Sc3Pd7 [C2/m]
functional: r²SCAN
ΔHf: -0.9 eV per atom

Na3LiPu3S8 [R-3m]
functional: r²SCAN
mean atomic volume: 24 Å³/atom

La2PdIn3 [Pmm2]
functional: r²SCAN
bare conduction-electron plasma energy Ep: 3.43 eV
lowest unscreened intraband plasma energy over electric-field directions: 1.92 eV
lowest-energy plasmon: 11.55 eV
plasmonic quality factor −ε1/ε2 at 633 nm: 0.00
solar absorptivity of the opaque material: 45 %
VLT (10 nm film): 28 %

PuGa2 [P6/mmm]
functional: r²SCAN
real part of the dielectric constant at a wavelength of 633 nm: -0.07
imaginary permittivity ε″ at 633 nm: 14

YCu2Zn4 [I4/mmm]
functional: r²SCAN
ΔHf: -0.3 eV per atom

SrTiF6 [R-3]
functional: r²SCAN
electron density-of-states effective mass: 29 m_0
NC (300 K): 3.8e+21 cm⁻³
energy of the next conduction band above the lowest one: 0.00 eV
mh*: 25 m_0
mdh*: 32 m_0
Nv at 300 K: 4.5e+21 cm⁻³

LaCoC2 [Cc]
functional: r²SCAN
electric field gradient Vzz at La: 6.36 ×10²¹ V/m²
La quadrupolar asymmetry parameter ηQ: 0.13
abs(CQ) for La: 31.7 MHz
maximum lanthanum nuclear quadrupole resonance (NQR) frequency: 6.77 MHz
electric field gradient Vzz at Co: -4.68 ×10²¹ V/m²
Co quadrupolar asymmetry parameter ηQ: 0.48

YAuAl4Ge2 [R-3m]
functional: r²SCAN
volume-specific absorption cross-section σ_abs/V of a small sphere in H₂O (400–700 nm): 10 μm²/μm³
volume-specific absorption cross-section σ_abs/V of a small sphere in H₂O (700–1350 nm): 6.2 μm²/μm³